1. fluorinated w-ZnO(10-10), 11.9 F nm⁻², surface Zn atom (bonded to O and 2 F, and to 2 F of the adsorbate; 2.7 Å below the adsorbate-free surface's top heavy atom) beside reacted NF3 (split into NO (with O from the slab, with no bond to the surface) and 3 × F (on Zn)), adsorption density 0.75 nm⁻²: PBEsol ΔSCF on r2SCAN+rVV10 geometries (remark: its lab check passed, but had no case like this; the surface is metastable, as it has a lower form; other products may be lower) Zn 2p3/2 chemical shift referenced to the substrate's own Zn 2p3/2 line 0.71 eV